Ge(111) surface with every top-layer Ge atom singly H-terminated, reaction Ge-H* + WF6 → Ge-WF5* + HF (ligand exchange on a hydrogen-ended surface), A = 1.25 nm² per surface cell; RPBE//r2SCAN+rVV10 (remark: not checked against measurements); reactant adsorption energy (negative if bound): 0.08 eV; reaction energy from separated reactants to separated products: 1.42 eV; E<sub>rxn</sub> with the gaseous product still adsorbed, relative to the separated reactants: 1.68 eV; energy required to desorb the gaseous product: -0.27 eV
Si(001)-(2×1) with SB steps lacking rebonded edge atoms and H passivation away from the reaction site, reaction Ga(CH3)3(g) → Ga(CH3)2* + CH3* (dissociative adsorption) at two neighbouring atoms of a step's edge (bare Si and bare Si), A = 4.73 nm² per surface cell; rev-vdW-DF2//r2SCAN+rVV10 (remark: not checked against measurements; its electronic state is in doubt); reactant adsorption energy (negative if bound): -0.44 eV
α-cristobalite SiO<sub>2</sub>(101) surface with 4.9 single silanol groups/nm², reaction O-ZnMe* + NH3 → O-Zn(NH2)* + CH4 (co-reactant's ligand exchange; following O-H* + ZnMe2 → O-ZnMe* + CH4; the grafted Zn is bonded to one O of the surface), in-plane supercell area of 1.63 nm²; HSE06-D3(BJ)//r2SCAN+rVV10 with a ωB97M-V cluster correction (remark: not checked against measurements); E<sub>ads</sub> before reaction (negative = bound): -0.93 eV; reaction energy from separated reactants to separated products: -0.26 eV; net energy change for adsorption plus surface reaction, starting from separated reactants and excluding product desorption: -0.35 eV; ΔE<sub>des</sub> (gaseous product): 0.10 eV